Calculated properties

We ran HSE06 on a boron atom occupying a magnesium lattice site adjacent to a boron atom occupying a magnesium lattice site in periclase (magnesium oxide) (charge +1, spin 1/2, about C2 symmetry, nucleus: O with 1 B at 1.49 Å and 5 Mg at 2.10 to 2.41 Å, 1.49 Å from the atom with the most spin, mean of 2 alike) (remark: this charge is never the stable one) and found that its ¹⁷O A-tensor eigenvalue of smallest magnitude is -13.4 MHz, its ¹⁷O HFC principal value Aii (second largest in magnitude) is -13.6 MHz, its principal component of A(¹⁷O) with the largest absolute value is -45.2 MHz and its core-polarization contribution to the ¹⁷O isotropic hyperfine coupling constant is 7.81 MHz.
We ran HSE06 on a cadmium atom occupying a zirconium lattice site in baddeleyite (zirconia) (charge -1, spin 1/2, about C1 symmetry, nucleus: O with 2 Zr at 2.10 to 2.15 Å, 1 O at 2.39 Å and 1 Cd at 2.48 Å, with the most spin) (remark: this charge is never the stable one) and found that its ¹⁷O A-tensor eigenvalue of smallest magnitude is 67.0 MHz, its ¹⁷O HFC principal value Aii (second largest in magnitude) is 68.9 MHz, its principal component of A(¹⁷O) with the largest absolute value is -265 MHz and its core-polarization contribution to the ¹⁷O isotropic hyperfine coupling constant is 95.7 MHz.
We ran HSE06 on a silver atom occupying a hafnium lattice site in ordered Hf₀.₅Zr₀.₅O₂ (space group Pc, monoclinic) (polar orthorhombic phase, Hf and Zr in alternate (001) planes, charge +1, spin 1, about C1 symmetry, nucleus: O with 2 Zr at 2.10 to 2.11 Å, 1 O at 2.19 Å and 1 Hf at 2.67 Å, 4.67 Å from the atom with the most spin) (remark: a lower, rearranged state exists) and found that its ¹⁷O A-tensor eigenvalue of smallest magnitude is 22.9 MHz, its ¹⁷O HFC principal value Aii (second largest in magnitude) is 23.4 MHz, its principal component of A(¹⁷O) with the largest absolute value is -116 MHz and its core-polarization contribution to the ¹⁷O isotropic hyperfine coupling constant is 40.2 MHz.
When a tantalum atom occupying a hafnium lattice site adjacent to a carbon atom occupying an oxygen lattice site in monoclinic hafnium oxide (charge +2, spin 1/2, on the O site with 3 Hf at a mean 2.08 Å, about C1 symmetry, nucleus: O with 3 Hf at 2.05 to 2.10 Å, 2.8 Å from the atom with the most spin) is calculated with HSE06, the ¹⁷O A-tensor eigenvalue of smallest magnitude is -5.04 MHz, the ¹⁷O HFC principal value Aii (second largest in magnitude) is -5.09 MHz, the principal component of A(¹⁷O) with the largest absolute value is -14.7 MHz and the core-polarization contribution to the ¹⁷O isotropic hyperfine coupling constant is 2.43 MHz.
When a missing oxygen atom adjacent to an aluminum atom occupying an yttrium lattice site in cubic yttrium oxide (space group Ia3̄, cubic) (charge -1, spin 1/2, on the Y site with 6 O at a mean 2.28 Å, about C1 symmetry, nucleus: O with 4 Y at 2.24 to 2.34 Å, 6.18 Å from the atom with the most spin) is calculated with HSE06, the ¹⁷O A-tensor eigenvalue of smallest magnitude is -7.38 MHz, the ¹⁷O HFC principal value Aii (second largest in magnitude) is -7.46 MHz, the principal component of A(¹⁷O) with the largest absolute value is -10.9 MHz and the core-polarization contribution to the ¹⁷O isotropic hyperfine coupling constant is 0.77 MHz.
We ran HSE06 on Al on La's site next to N on O's site in hexagonal La2O3 (space group P-3m1) (charge 0, spin 1/2, on the O site with 6 La at a mean 2.73 Å, about Cs symmetry, nucleus: O with 4 La at 2.34 to 2.41 Å, 3.0 Å from the atom with the most spin, mean of 2 alike) (remark: this charge is never the stable one) and found that its ¹⁷O A-tensor eigenvalue of smallest magnitude is 0.55 MHz, its ¹⁷O HFC principal value Aii (second largest in magnitude) is 0.86 MHz, its principal component of A(¹⁷O) with the largest absolute value is -2.14 MHz and its core-polarization contribution to the ¹⁷O isotropic hyperfine coupling constant is 0.49 MHz.
We ran HSE06 on hydrogen in an interstitial position adjacent to a magnesium atom occupying a titanium lattice site in rutile titanium dioxide (charge 0, spin 1/2, about C1 symmetry, nucleus: O with 3 Ti at 1.93 to 1.99 Å, 2.72 Å from the atom with the most spin) (remark: this charge is never the stable one) and found that its ¹⁷O A-tensor eigenvalue of smallest magnitude is -2.35 MHz, its ¹⁷O HFC principal value Aii (second largest in magnitude) is -2.60 MHz, its principal component of A(¹⁷O) with the largest absolute value is -19.0 MHz and its core-polarization contribution to the ¹⁷O isotropic hyperfine coupling constant is 4.50 MHz.
We ran HSE06 on silver in an interstitial position in alpha-alumina (space group R3̄c, rhombohedral) (charge 0, spin 1/2, about C3 symmetry, nucleus: O with 3 Al at 1.80 to 1.90 Å and 1 Ag at 2.22 Å, 2.46 Å from the atom with the most spin, mean of 3 alike) (remark: this charge is never the stable one) and found that its ¹⁷O A-tensor eigenvalue of smallest magnitude is -134 MHz, its ¹⁷O HFC principal value Aii (second largest in magnitude) is -135 MHz, its principal component of A(¹⁷O) with the largest absolute value is -182 MHz and its core-polarization contribution to the ¹⁷O isotropic hyperfine coupling constant is 10.9 MHz.
We ran HSE06 on a magnesium atom occupying a gallium lattice site adjacent to an aluminum atom occupying a gallium lattice site in monoclinic gallium oxide (charge 0, spin 1/2, on the Ga site with 6 O at a mean 2.00 Å and the Ga site with 6 O at a mean 2.00 Å, about C1 symmetry, nucleus: O with 2 Ga at 1.81 to 1.82 Å and 1 Mg at 1.97 Å, 2.88 Å from the atom with the most spin) and found that its ¹⁷O A-tensor eigenvalue of smallest magnitude is 0.34 MHz, its ¹⁷O HFC principal value Aii (second largest in magnitude) is 0.49 MHz, its principal component of A(¹⁷O) with the largest absolute value is -14.1 MHz and its core-polarization contribution to the ¹⁷O isotropic hyperfine coupling constant is 3.82 MHz.
We ran HSE06 on a titanium atom occupying a hafnium lattice site adjacent to a nitrogen atom occupying an oxygen lattice site in zircon-type hafnium silicate (charge 0, spin 1/2, about Cs symmetry, nucleus: O with 1 Si at 1.62 Å and 2 Hf at 2.11 to 2.26 Å, 2.84 Å from the atom with the most spin, mean of 2 alike) and found that its ¹⁷O A-tensor eigenvalue of smallest magnitude is 0.52 MHz, its ¹⁷O HFC principal value Aii (second largest in magnitude) is 0.64 MHz, its principal component of A(¹⁷O) with the largest absolute value is -6.64 MHz and its core-polarization contribution to the ¹⁷O isotropic hyperfine coupling constant is 1.71 MHz.
When a missing germanium atom adjacent to a fluorine atom occupying an oxygen lattice site in α-quartz germanium dioxide (charge 0, spin 1/2, about C1 symmetry, nucleus: O with 2 Ge at 1.74 to 1.75 Å, 2.88 Å from the atom with the most spin) is calculated with HSE06, the ¹⁷O A-tensor eigenvalue of smallest magnitude is -7.05 MHz, the ¹⁷O HFC principal value Aii (second largest in magnitude) is -7.08 MHz, the principal component of A(¹⁷O) with the largest absolute value is -14.9 MHz and the core-polarization contribution to the ¹⁷O isotropic hyperfine coupling constant is 1.73 MHz.
We ran HSE06 on a nickel atom occupying a tin lattice site in rutile tin dioxide (charge -2, spin 1, about D2h symmetry, nucleus: O with 2 Sn at 1.99 to 2.01 Å and 1 Ni at 2.09 Å, 2.09 Å from the atom with the most spin, mean of 4 alike) and found that its ¹⁷O A-tensor eigenvalue of smallest magnitude is -18.7 MHz, its ¹⁷O HFC principal value Aii (second largest in magnitude) is -18.9 MHz, its principal component of A(¹⁷O) with the largest absolute value is -29.7 MHz and its core-polarization contribution to the ¹⁷O isotropic hyperfine coupling constant is 1.98 MHz.